First-principles data

At the RPBE ΔSCF on r2SCAN+rVV10 geometries level, a surface Rh atom (bonded to H and 9 Rh; level with the adsorbate-free surface's top heavy atom; one of 3 alike) beside the adsorbed product of the step OH* → O* + H* (earlier: OH is adsorbed alone) on Rh(111) (clean surface) (coverage 1.01 × 10¹⁴ cm⁻²) (remark: the product may have lower forms) shows a Rh 3d5/2 core-level binding energy relative to E<sub>F</sub> (calibrated against one experimental peak) of 306.81 eV and a Rh 3d5/2 binding energy shift relative to the substrate peak of -0.41 eV.